Calculated properties

Within DD-RSH-CAM with spin-orbit coupling, As1 Na1 Se2 (Pm) is found to have a theoretical Eg^dir − Eg (DD-RSH-CAM) of 0.07 eV. Within DFT (r2SCAN), Hf1 Ti2 (P6/mmm) is found to have a calculated density of 7.91 g/cm3, a ΔE vs. competing phases of -21 meV atom⁻¹ and a total density of states (TDOS) at EF of 0.57 per eV per atom.